DFT results

At the MS-PBEl level, Zr substituting for Nb in Nb2C in P-3m1 (1 in 18) (remark: doubtful: it includes the strain energy of another functional's geometry) shows a substitution energy of 0.01 eV.
According to DFT-r2SCAN, NiAgRuCu2Al5 in Cm has an energy of formation of -0.30 eV per atom.
At the DFT-HSE06 level, ScAuSnS2Se(010) surface in Cmcm (14.0 Å thick film) shows a surface energy of 0.16 J/m².
At the DFT-PBEsol level, Au substituting for Pd (site 2 of 3) in Hf4RhPd3 in Pm (1 in 12) shows a substitution energy of 0.34 eV.
According to DFT-HSE06, a neutral N vacancy (next to 3 Mg and 3 Mo) in MgZnMo2N4 in P-3m1 (32-atom cell) has a net spin moment of the cell of 1 μB and a largest spin moment on one atom of 0.280 μB.
At the DFT (LDA) level, a freestanding sheet of W2S3Te in C2/m (layer count 4) shows an electron affinity of 3.80 eV.
At the vdW-DF2 level, CrMnRh6 in P4/mmm shows a density of states within about 0.4 eV of the Fermi level of 1.097 states/eV per atom, a spin polarisation near the Fermi level of 28.36 % and a largest spin moment on one atom of 2.915 μB.
According to HISS, a freestanding sheet of PbSnS2 in P21/c (1L) has an ionization potential of 5.10 eV.
According to DFT-r2SCAN, In2GaTe2Se in Imm2 has a volume of 27.1 Å³ per atom.
At the DFT-r2SCAN level, Cd4ZnSe2Te3(010) surface in Imm2 (8.8 Å thick film) shows a surface energy of 0.30 J/m².
At the HLE16 level, a substitutional Pt impurity at the Li site (PtLi) in Li4Ca2MgSi2N6 in C2/m (1 in every 12 substituted) shows a net spin moment of the cell of 1 μB and a largest spin moment on one atom of 0.373 μB.
At the DFT-HSE06 level, Hf3Ti2C2N3(010) surface in Imm2 (8.9 Å thick film) (remark: doubtful: it includes the strain energy of another functional's geometry) shows a surface energy of 1.55 J/m².